1. bilayer of α-In2Se3-type Al2Se3 (fourfold side up) on α-In2Se3-type Al2Se3 (fourfold side down) in AbBcA AbCcA stacking, registry given bottom first, anions in caps: DFT (LDA) (remark: not checked against measurements) E_rel (reference: AbBcA BcAaB stacking) 62.02 meV per unit cell, vertical distance between the nearest atomic planes of adjacent layers 3.831 Å
2. second intermediate in the aqueous cleavage of the Ga-O bond of the Ga2O3 model cluster Ga(OH)F(H2O)-OGa(OH)2(H2O) by HF in the presence of H3O⁺, 3 further explicit waters, etchant at 1 mol/L, its parts already together, a path on which the metal first binds the new group; at this point: with the bond whole and a new group other than water on the metal: B3LYP-D4/C-PCM internuclear distance of the scissile Ga–O bond to the leaving group 2.336 Å